Computed values

compound	space group	system	method	result
WMoSSe₃	P2₁/m, No. 11	2D sheet, 2L	r2SCAN+D3(BJ)	cleavage energy 0.47 J m⁻²
Y₂HfP₃	I4/mmm, No. 139	-	SevenNet-l3i5 (machine-learned potential)	isotropic shear modulus μ (Hill approximation) 49.87 GPa; Young's modulus (Voigt–Reuss–Hill average) 128.4 GPa; c11 157.9 GPa; c12 80.32 GPa; c13 53.72 GPa; c33 214.1 GPa
Pb₂Sn₄S₃Se₃	P-3m1, No. 164	(10-10) surface, 3.6 Å thin film	BEEF-vdW	electron affinity 4.11 eV
Co2NiGa3	P4/mmm	Ir substituting for Co, 1 in 8	DFT (PBEsol)	DOS within ~0.4 eV of EF 0.529 states/eV per atom